Computed values

[r2SCAN+U] WCuBa2O6 (Cmc21): calculated density = 7.29 g cm⁻³
[r2SCAN+rVV10] Bi4O4I3Cl (Amm2): incompressibility = 34 GPa